Simulation summary

TASK gives interstitial H atom in the vicinity of the a-HfO2/a-In3GaZn2O8 interface (inside the amorphous HfO2 film, 5.6 Å off interface 2, +1 state bonded to 1 hafnium and 1 oxygen, -1 state bonded to 2 hafnium) (remark: one site in one model; shallow levels aren't counted) a lowest-formation-energy charge state across the whole amorphous In3GaZn2O8 band gap of 1 e. r²SCAN ΔSCF on r²SCAN+rVV10 geometries gives a Cl atom (bonded to Si of the surface) of the adsorbed product of the step SiMe3Cl → SiMe3* + Cl* on adsorbate-free Si(100) with buckled Si-Si dimers in a p(2×2) arrangement (adsorbate coverage of 0.85 per nm²) (remark: its lab check passed, but had no case like this; the product may have lower forms) a Cl 2p3/2 core ionization energy (relative to the vacuum level of the surface with no adsorbate, calibrated using one experimental peak) of 204.06 eV. HSE06 gives a substitutional S impurity at the O site in anatase (titanium dioxide) (remark: this charge state isn't settled) a minimum S–O interatomic distance in charge state +6 of 1.54 Å, a S off-site displacement, q = +6 of 2.02 Å, a minimum S–Ti interatomic distance in charge state 0 of 2.27 Å and a S off-site displacement, q = 0 of 0.67 Å. r²SCAN on r²SCAN+rVV10 geometries predicts that a C atom (in C6H17HfN2O; bonded to 2 H, N and C; one of 2 alike) of the adsorbed product of the step O-Hf(NEtMe)3* + H2O → O-Hf(NEtMe)2(OH)* + HNEtMe (earlier: Hf(NEtMe)4 binds at O-H and loses NEtMe as HNEtMe) on hydroxylated α-Al2O3(0001) slab carrying 15.3 bridging OH groups per square nanometer of surface (adsorbate coverage of 0.73 per nm²) (remark: the product may have lower forms) has a Bader effective charge of carbon in the ground state of 0.41 e, a Bader charge on core-ionised C, counting the hole's positive charge of -0.72 e and a core-hole-induced increase in the adsorbate's Bader electron count (overestimates CT) of 0.11. unimolecular rate theory on ωB97M-V//PBE0-D3(BJ) gives gaseous NiCl2 (at 10 Pa with 100 Pa N2 as the bath gas) (remark: this method missed its lab check on main-group rates; the vapour is mostly oligomers, which may decompose faster; faster routes may be missing) a log k upper limit (base 10, k in s⁻¹), total one-step unimolecular decomposition via the monomer, 100 °C of -42.2, a log k upper limit (base 10, k in s⁻¹), total one-step unimolecular decomposition via the monomer, 200 °C of -29.8, a log k upper limit (base 10, k in s⁻¹), total one-step unimolecular decomposition via the monomer, 300 °C of -21.9 and a log k upper limit (base 10, k in s⁻¹), total one-step unimolecular decomposition via the monomer, 400 °C of -16.8. rev-vdW-DF2//r²SCAN+rVV10 gives the reaction Mg(C5H5)2(g) + NH2* → NH(MgC5H5)* + C5H6(g) (exchange with a surface group; the two bonds swap partners) at a surface Ga atom on otherwise H-terminated Al0.25Ga0.75N(0001) (H adatoms at 0.75 per surface atom, one of them on an adjacent Ga, 1.04 nm² cell) (remark: not checked against measurements; one random arrangement of the alloy; the surface rearranged as it relaxed) a reaction energy with both reactants and products at infinite separation of 0.13 eV, a product-complex energy relative to the separated reactants (products adsorbed, not yet desorbed) of -0.33 eV and a desorption energy E_des (gaseous product) of 0.45 eV. PBEsol predicts that diffusion of interstitial Fe in wurtzite gallium nitride (path: the lowest for long-range travel within one plane, charge +2) (remark: not checked against measurements) has an Em of 1.06 eV and a migration volume ΔVm = ∂Em/∂P of 2.4 Å3. PBEsol predicts that intermetallic Sr7Au3 [P63mc] (cell and coordinates from the r²SCAN meta-GGA) has a ρλ along the a axis at constant λ of 43.4 ×10⁻¹⁶ Ω m², a (ρ₀λ)_c, constant mean free path of 39.2 ×10⁻¹⁶ Ω m² and a ρ0λ from the directionally averaged conductivity in the constant-mean-free-path approximation of 41.9 ×10⁻¹⁶ Ω m². PBEsol (partly with r²SCAN force constants) + T-matrix and Boltzmann transport predicts that a substitutional C impurity at the O site in cubic indium(III) oxide (q = -1, 1 unpaired spin, defect density 1e20 cm⁻³, without phonon-carrier scattering) (remark: the same calculation in r2SCAN missed its lab check on dopants that give free carriers; the defect's scattering is probably a little low; leaves out scattering by the defect's spin or reorientation; the change in the bonds probably reaches beyond the atoms calculated) has a defect contribution to the mean phonon scattering rate at 0.5 THz of 0.037 ns⁻¹, a defect contribution to the mean phonon scattering rate at 1 THz of 0.62 ns⁻¹, a defect contribution to the mean phonon scattering rate at 1.5 THz of 3.6 ns⁻¹, a defect contribution to the mean phonon scattering rate at 2 THz of 15 ns⁻¹, a defect contribution to the mean phonon scattering rate at 3 THz of 39 ns⁻¹ and a defect contribution to the mean phonon scattering rate at 4 THz of 39 ns⁻¹. HSE06 on r²SCAN+rVV10 geometries gives polar o-HfO2 with 6.25% of the cations replaced by Sc and 1.56% of the O sites left vacant as compensation (zero pressure, single Hf30Sc2O63 SQS realization, uniform (no nucleation or domain walls) switching through the tetragonal phase) (remark: not checked against measurements) a polarisation switching barrier of 62.7 meV per formula unit. a mean-field microkinetic model on RPBE//rev-vdW-DF2 (worse than guessing on published processes) predicts that thermal ALD of Al3Sc on Al/Sc-terminated Al3Sc(111) from ScCp2Cl, then AlCl3, then H2 (doses: 10 Pa for 2 s then 100 Pa for 10 s then 100 Pa for 10 s, with 5 s purges) (remark: this model missed its lab check; the model has no sink for the precursor's carbon, so any that stays limits growth; etching; that may be false, as this functional puts deposition too far uphill; the amount may depend on the film's assumed reach) has a net Al growth per cycle at 300 °C of -11 atoms/nm², a net Sc growth per cycle at 300 °C of -3.8 atoms/nm², a net Al growth per cycle at 400 °C of -11 atoms/nm² and a net Sc growth per cycle at 400 °C of -3.8 atoms/nm². LAK gives lanthanum indium germanide (La3In4Ge) [I4/mcm] (cell and coordinates from the r²SCAN meta-GGA) a ballistic conductance per unit area across the (001) plane of 0.240 ×10¹⁵ S/m², a ballistic conductance per unit area across the (100) plane of 0.254 ×10¹⁵ S/m², a ballistic conductance per unit area across the (110) plane of 0.250 ×10¹⁵ S/m², a ballistic conductance per unit area across the (101) plane of 0.252 ×10¹⁵ S/m² and a ballistic conductance per unit area across the (111) plane of 0.247 ×10¹⁵ S/m². scalar-relativistic LDA predicts that a neutral O atom interacting with a neutral Si atom in vacuum (zero of energy at infinitely separated atoms, lowest electronic state obtained) (remark: not checked against measurements) has an interatomic potential energy U(r) at r = 0.8 Å of 66.72 eV, an interatomic potential energy U(r) at r = 0.9 Å of 33.88 eV, an interatomic potential energy U(r) at r = 1 Å of 13.78 eV, an interatomic potential energy U(r) at r = 1.1 Å of 2.111 eV, an interatomic potential energy U(r) at r = 1.2 Å of -4.380 eV and an interatomic potential energy U(r) at r = 1.3 Å of -7.757 eV. r2SCAN gives an O atom (bonded to 3 In and 1 Ga; 3.36 Å from the defect) at an O vacancy holding one H (charge +1; as H on metal; the missing O was bonded to 3 In and 1 Ga; nearest metals Ga at 1.9 Å, In at 2.5 Å, In at 2.5 Å, In at 2.6 Å and Ga at 3.3 Å) in amorphous InGaZnO4 of low density (5.53 g/cm³) (remark: such values missed their lab check; a learned potential made the glass) a ¹⁷O quadrupolar coupling constant C_Q of -2.09 MHz and an asymmetry parameter η of the electric field gradient tensor of 0.35. r²SCAN+rVV10//rev-vdW-DF2 gives the surface reaction CH3C(CH)CH_ads → CH3CCH_ads + CH_ads at the Al/Ni-terminated (110) surface of NiAl (remark: the same calculation in rev-vdW-DF2 missed its lab check) a transition-state energy relative to the adsorbed reactant of 0.97 eV. CCSD(T)//PBE0-D3(BJ) gives the gas-phase reaction CdEt2 → CdHEt + C2H4 (remark: not checked against measurements) an enthalpy of reaction at 298 K of 90.1 kJ mol⁻¹. B2GP-PLYP-D3(BJ)//ωB97X-D3(BJ) predicts that the gas-phase dissociative ionization e⁻ + GeCl3(OSiMe3) → GeCl3 + OSiMe3⁺ (rearranged) + 2 e⁻ (remark: not checked against measurements) has a 0 K thermochemical threshold energy of 10.46 eV. RPBE//rev-vdW-DF2 predicts that scission of AlBrI2* into AlBrI* and I* on γ-TiAl(110) terminated by Al (remark: the saddle is mainly another motion than the bond's breaking) has a transition-state energy relative to the adsorbed reactant of 0.03 eV and an ETS relative to the gas-phase reactant of -1.28 eV. ωB97M(2)//PBE0-D3(BJ) gives the gas-phase reaction AlH2Br → AlH + HBr (remark: not checked against measurements) an enthalpy of reaction at 298 K of 272.8 kJ mol⁻¹. rev-vdW-DF2 predicts that the elementary step *Si2H6 + *Cl → *SiH3SiH2 + *HCl on the Si-terminated (011) surface of PtSi (b < a < c setting) (remark: not checked against measurements) has a reaction energy for separately adsorbed reactants and products of 0.54 eV. HSE06//r²SCAN+rVV10 predicts that the reaction O(surface) + 2 HF(g) → 2 F(surface) + H2O(g) on rearranged configuration of clean monoclinic HfO2(001) after F-for-O substitution (2.8 O nm⁻², 2 F per O) (lateral cell area of 1.05 nm²) (remark: not checked against measurements) has an average ΔE of reaction over the coverage range from zero to the present coverage of -2.56 eV and a mean energy change of the reaction on going from 0.9 nm⁻² to this coverage of -2.45 eV. RPBE//rev-vdW-DF2 gives the surface reaction CCHCHCH(O)CC_ads → CCHCHCHO_ads + C2_ads over Mo(321) (remark: the barrier may be too low, as DFT didn't follow the whole path) a transition-state energy relative to the adsorbed reactant of 0.43 eV. PBEsol predicts that an adsorbed rhodium cluster of 3 atoms on graphene (unreacted adsorbed state) (remark: the same calculation in r2SCAN+rVV10 missed its lab check) has an energy of the heaped or upright form less the flat-lying form of 0.43 eV. r²SCAN+rVV10 predicts that oxygen-deficient m-ZrO2, S.G. P21/c, 6.25% of the oxygen sublattice vacant without charge compensation (relaxed lattice, Zr32O60 simulation cell) has an average Bader charge of Zr of 2.53 e and an average Bader charge of O of -1.35 e. transition-state theory on r²SCAN on r²SCAN+rVV10 geometries gives one NH3 molecule in OSG (SiCOH) with two methyl groups per three Si atoms (modeled as Si27C18O45H54) (remark: not checked against measurements; the glass is a bond-switching model; uncertain by an order of magnitude or more; a real film may be far more permeable; in some cells a lower path may be missing, or what the saddle joins is unconfirmed, or the barrier is only a lower bound for its path, or the top is approximate, as no saddle converged) a log10 of the permeation coefficient in mol/(m·s·Pa) (low-pressure limit, 25 °C, median of 5 cells) of -18.4, a log10 of the permeation coefficient in mol/(m·s·Pa) (low-pressure limit, 200 °C, median of 5 cells) of -17.1 and a log10 of the permeation coefficient in mol/(m·s·Pa) (low-pressure limit, 400 °C, median of 5 cells) of -16.4. r²SCAN ΔSCF on r²SCAN+rVV10 geometries predicts that a surface N atom (bonded to 2 H and Si, and to Zn of the adsorbate; level with the adsorbate-free surface's top heavy atom) beside intact adsorbed ZnEt2 on (0001) face of beta-Si3N4 bearing 6.0 NH2 and 6.0 NH species per square nanometre (adsorbate coverage of 0.67 per nm²) (remark: its lab check passed, but had no case like this) has a N 1s core ionization energy (relative to the vacuum level of the surface with no adsorbate, calibrated using one experimental peak) of 402.38 eV, a N 1s binding energy shift relative to the substrate peak of 1.96 eV, a N 1s CLS in the initial-state approximation, relative to the substrate peak of 1.27 eV and a ΔBE_final(N 1s) vs. substrate peak of 0.69 eV. LDA predicts that a (001) superlattice of rutile TiO2 and SiO2 (7 and 1 cation planes in turn, stress-free, space group C2/m, the ideal rutile cell's axes a ≤ b, single domain at 0 K and fixed strain) (remark: the same calculation in r2SCAN+rVV10 missed its lab check; undoped rutile TiO2 comes out much too soft) has a mean static relative permittivity of 112, a static dielectric constant perpendicular to the layers of 134, an εs along a of 101, a b-axis static dielectric constant of 101 and a static dielectric tensor component εcc of 134. r2SCAN gives a Ga atom (bonded to 4 O; 3.82 Å from the defect) at an O vacancy holding two H (charge 0; as two H on metals; the missing O was bonded to 2 In, 1 Ga and 1 Zn; nearest metals Ga at 2.2 Å, Zn at 2.2 Å, In at 2.2 Å, In at 2.3 Å and In at 3.6 Å) in amorphous mixed oxide of indium, gallium and zinc in the atomic proportions 10:1:1 (remark: not checked against measurements; a learned potential made the glass; with the core hole its sign may differ) a ΔEB(Ga 1s, initial state) with respect to the pristine-film Ga average of 0.13 eV and a change in the atom's initial-state Ga 1s binding energy on introducing the defect of -0.02 eV. ωB97M-V/SMD//B3LYP-D4 gives aqueous-phase Si–O bond scission in the SiO2 cluster model Si(OSiH3)2(OH)-OSiH3 by HF in the presence of acetic acid (with 3 extra water molecules treated explicitly, 1 mol L⁻¹ preassembled etchant, via an associative pathway) (remark: this method missed its lab check) a Gibbs free energy of the reactant complex relative to the separated reactants at 25 °C of 22.8 kJ mol⁻¹, a Gibbs free energy of the first transition state (Si-F bond formation and H transfer) relative to the separated reactants at 25 °C of 50.1 kJ mol⁻¹, a relative free energy ΔG of the adduct IM1 at 25 °C (separated reactants taken as zero) of 39.1 kJ mol⁻¹, a Gibbs free energy of the second intermediate (adduct) relative to the separated reactants at 25 °C of 42.7 kJ mol⁻¹ and a product-complex free energy at 25 °C, referenced to the free reactants of 19.0 kJ mol⁻¹. r²SCAN+rVV10 on rescaled rev-vdW-DF2 geometries predicts that B in place of one Ti atom 4.6 Å below the Si/Ti-terminated C54-TiSi2(131) surface (axes a < b < c, B relaxes off the site) (remark: the same calculation in rev-vdW-DF2 missed its lab check on pure metals; metastable, as the impurity lies lower away from the site) has a substitution energy of B for Ti (B referenced to gas-phase BH3 minus 3/2 H2, Ti to solid Ti) of 3.94 eV. ωB97X-D3(BJ) predicts that gaseous AlOI⁻ (doublet, anion of: iodooxoaluminium) has a zero-point vibrational energy (ZPVE) of 0.088 eV. harmonic transition-state theory on optB88-vdW//rev-vdW-DF2 gives TiF2(ads) → TiF(ads) + F(ads) on TiN(100) with mixed N/Ti termination (remark: the same calculation in rev-vdW-DF2 missed its lab check on barriers) a log10 of the forward rate constant in s⁻¹ at 200 °C of -3.1, a log10 of the forward rate constant in s⁻¹ at 300 °C of -0.2, a log10 of the forward rate constant in s⁻¹ at 400 °C of 1.8 and a base-10 logarithm of the per-site reverse rate constant in s⁻¹ at 300 °C and unit coverages of 12.4.